Calculated properties

MgY2In in Fm-3m by DFT-PBEsol => bulk modulus 57 GPa
Ba2Sb in Fm-3m by PET-OMAD-S (machine-learned potential) => bulk modulus 27 GPa
ScAuIn in F-43m by DFT-r2SCAN => bulk modulus 92 GPa
Zr2TiTe6 in R-3 by rVV10 => bulk modulus 31 GPa
Cs2PdO2 in Cmc21 by MACE-MPA-0 (machine-learned potential) => bulk modulus 49 GPa
Mg2CdTeSe2 in P21 by DFT-PBEsol => bulk modulus 45 GPa
Sc3ZrAs2 in P-4m2 by DFT-PBEsol => bulk modulus 98 GPa
Sc2GeS in R-3m by PET-OMat-S (machine-learned potential) => bulk modulus 78 GPa
Ta4C3O in Pm-3m by DFT-PBEsol => bulk modulus 333 GPa
ZrGe2S5Te in Cm by rVV10 => bulk modulus 31 GPa
MgYCu2 in Fm-3m by DFT (LDA) => bulk modulus 85 GPa
NiPt3Si8 in Pm-3m by DFT-r2SCAN => bulk modulus 160 GPa
Ca2Sn2AsP in P4mm by DFT-PBEsol => bulk modulus 48 GPa
Zr2Bi in I4/mmm by PET-MAD-S 1.6 (machine-learned potential) => bulk modulus 89 GPa
Ag2AlBSe4 in I-4 by DFT-r2SCAN => bulk modulus 69 GPa
Cu6Si2N in Fm-3m by DFT-PBEsol => bulk modulus 156 GPa
Hf2ZrNb6Mo3 in Cmmm by DFT-r2SCAN => bulk modulus 160 GPa
MgCdHgZnO4 in Cm by DFT-PBEsol => bulk modulus 111 GPa
Ti3NbC4 in R-3m by DFT-PBEsol => bulk modulus 280 GPa
CaScPt2Zn in I-4m2 by DFT-PBEsol => bulk modulus 100 GPa
ScAlF6 in R-3 by PET-MAD-S 1.6 (machine-learned potential) => bulk modulus 25 GPa
Y2Ru3Pt in R-3m by SevenNet-0 (machine-learned potential) => bulk modulus 182 GPa
Ga2AlNSb2 in Imm2 by DFT-PBEsol => bulk modulus 73 GPa
Au7Sn in Fm-3m by DFT-PBEsol => bulk modulus 152 GPa
Li2GaVO4 in I-4 by HSEsol => bulk modulus 95 GPa
AgCuIn2SeSTe2 in P1 by MACE-MPA-0 (machine-learned potential) => bulk modulus 43 GPa
DyRh2PtB in P4/mmm by PET-OMat-S (machine-learned potential) => bulk modulus 183 GPa
Nb6WPt in I4/mmm by DFT-PBEsol => bulk modulus 215 GPa
YCuS2 in P2/m by PET-OMAD-S (machine-learned potential) => bulk modulus 72 GPa
In3BP4 in P-4m2 by PET-OMAD-S (machine-learned potential) => bulk modulus 78 GPa
Hf2Ti3Ir in R-3m by SevenNet-0 (machine-learned potential) => bulk modulus 143 GPa
LiIn2BiS2 in I-4m2 by DFT-PBEsol => bulk modulus 34 GPa